Calculated properties

Q: What does r²SCAN give for Pt2InSe3 in P-3m1, no. 164?
A: The G is 27 GPa and the Young's modulus is 70 GPa.

Task: estimate the r²SCAN result for MgPd14Ga in P4/mmm.
Answer: G 46 GPa and Young's modulus 127 GPa

Task: estimate the r²SCAN result for K3InP2 in Ibam, no. 72.
Answer: G 11 GPa and Young's modulus 28 GPa

Task: estimate the r²SCAN result for Ba3Ag4Sn4 in Immm, no. 71.
Answer: G 19 GPa and Young's modulus 51 GPa

Task: estimate the r²SCAN result for Ni20Sn3B6 in Fm-3m, no. 225.
Answer: G 81 GPa and Young's modulus 218 GPa

Q: What does r²SCAN+rVV10 give for YMg6Zr in P4/mmm, no. 123?
A: The G is 29 GPa and the Young's modulus is 72 GPa.

Q: What does r²SCAN give for PdZr15O32 in P1, no. 1?
A: The G is 49 GPa and the Young's modulus is 132 GPa.

Q: What does r²SCAN+rVV10 give for Ni2AuSn4 in R-3m?
A: The G is 46 GPa and the Young's modulus is 121 GPa.

Q: What does r²SCAN give for SrAu3Ge in P4/nmm, no. 129?
A: The G is 24 GPa and the Young's modulus is 65 GPa.

Task: estimate the r²SCAN+rVV10 result for Tb7CoI12 in R-3, no. 148.
Answer: G 15 GPa and Young's modulus 36 GPa

Task: estimate the r²SCAN+rVV10 result for CdSb2O6 in P-31m, no. 162.
Answer: G 57 GPa and Young's modulus 149 GPa

Q: What does r²SCAN+rVV10 give for SrAg in P63/mmc, no. 194?
A: The G is 10 GPa and the Young's modulus is 26 GPa.